a-GeSe₂, one CH4 molecule | r2SCAN on r2SCAN+rVV10 geometries (remark: not checked against measurements; a learned potential made the glass; in some cells the gas only turns or shifts at the saddle, or the barrier is only a lower bound for its path, or a lower path may be missing, or counted from a lower form of the glass) | median E_a for diffusion (highest transition state on the easiest route through the glass vs. the most stable site, n = 5 cells) 1.06 eV